First-principles data

With HSE06 hybrid DFT, we obtain for Si3N4 (P1) a cell length a of 5.615 Å, a lattice constant b of 7.746 Å and a c-axis length of 7.753 Å.

Calculations on NiTi₂W (Fm3̄m) with r2SCAN meta-GGA yield a cell length a of 6.146 Å.

Calculations on Mo substituting for Ti (site 2 of 3) in TiTaC2 (R-3m) (8.33% Mo) with r2SCAN meta-GGA yield a cell length a of 3.115 Å, a c-axis length of 60.81 Å, a ⟨d⟩ from the doped site to its 6 NNs of 2.189 Å and a change in average atomic volume of -0.088 %.

With r2SCAN meta-GGA, we obtain for Cd4SSe3 (Pmn21) a cell length a of 8.590 Å, a lattice constant b of 7.439 Å and a c-axis length of 6.999 Å.

Calculations on As substituting for Si in ilmenite-type ZnSiO3 (R-3) (1 in 8) with r2SCAN meta-GGA yield a cell length a of 4.809 Å, a c-axis length of 13.82 Å, a ⟨d⟩ from the doped site to its 6 NNs of 1.970 Å and a change in average atomic volume of 2.555 %.

Calculations on Ag₃Au₁₃ (Amm2) with r2SCAN meta-GGA yield a cell length a of 8.304 Å, a lattice constant b of 8.259 Å and a c-axis length of 8.165 Å.

Calculations on AlBiCd₂O₆ (R3) with r2SCAN meta-GGA yield a cell length a of 5.357 Å and a c-axis length of 14.99 Å.

Calculations on Sb substituting for Se in zinc-blende MgSe (F-43m) (1 in 27) with r2SCAN meta-GGA yield a cell length a of 5.970 Å, a ⟨d⟩ from the doped site to its 4 NNs of 2.763 Å and a change in average atomic volume of 1.141 %.